Computed values

- InGaZnO4 (amorphous, low density, 4.75 g/cm³), Ga atom (bonded to 4 O at 1.78 to 1.97 Å), melt-quench model no. 1, without defects: r2SCAN with semicore states (remark: such values missed their lab check; a learned potential made the glass) quadrupole coupling C_Q of ⁷¹Ga 29.8 MHz